Calculated properties

When an isolated slab with 5 metal-atom layers built from bulk P42/nmc Hf0.5Zr0.5O2 in the (101) orientation (indexed on a 3.6 × 3.6 × 5.2 Å cell, Hf and Zr in alternate planes, 1×2 cell, bare) is calculated with r2SCAN+rVV10 (remark: this method missed its lab check), the change from the bulk in the spacing between cation layers 1 and 2 (counted from the face with the higher vacuum level) is -1.4 %, the change from the bulk in the spacing between cation layers 2 and 3 (counted from the face with the higher vacuum level) is -0.1 %, the change from the bulk in the spacing between cation layers 3 and 4 (counted from the face with the higher vacuum level) is 0.1 % and the change from the bulk in the spacing between cation layers 4 and 5 (counted from the face with the higher vacuum level) is -1.4 %.

When a (111) slab in vacuum with 5 cation layers cleaved from bulk cubic HfO2 (space group P-43m) (with 4 H2O taken up on each face per 44 Å² cell) is calculated with r2SCAN+rVV10 (remark: not checked against measurements; the film left that phase as it relaxed, and what it became depends on the search; some molecules are loosely bound and turn easily; sensitive to the arrangement of H), the change from the bulk in the spacing between cation layers 1 and 2 (counted from the face with the higher vacuum level) is 5.7 %, the change from the bulk in the spacing between cation layers 2 and 3 (counted from the face with the higher vacuum level) is 6.2 %, the change from the bulk in the spacing between cation layers 3 and 4 (counted from the face with the higher vacuum level) is 6.5 % and the change from the bulk in the spacing between cation layers 4 and 5 (counted from the face with the higher vacuum level) is 6.5 %.

When an unsupported 8-cation-layer ZrO2 (110) slab cleaved from the monoclinic P21/c phase (with 1 NH3 taken up on each face per 39 Å² cell) is calculated with r2SCAN+rVV10 (remark: not checked against measurements), the change from the bulk in the spacing between cation layers 1 and 2 (counted from the surface, mean of both faces) is -15.9 %, the change from the bulk in the spacing between cation layers 2 and 3 (counted from the surface, mean of both faces) is 7.2 %, the change from the bulk in the spacing between cation layers 3 and 4 (counted from the surface, mean of both faces) is -5.2 % and the change from the bulk in the spacing between cation layers 4 and 5 (counted from the surface, mean of both faces) is 3.1 %.

When a freestanding rutile-type TiO2 (P42/mnm) nanosheet with (100) faces and a thickness of 6 cation layers (2×2 cell, with 5 H2O taken up on each face per 54 Å² cell) is calculated with r2SCAN+rVV10 (remark: not checked against measurements), the change from the bulk in the spacing between cation layers 1 and 2 (counted from the surface, mean of both faces) is -1.3 %, the change from the bulk in the spacing between cation layers 2 and 3 (counted from the surface, mean of both faces) is 1.5 % and the change from the bulk in the spacing between cation layers 3 and 4 (counted from the surface, mean of both faces) is -0.8 %.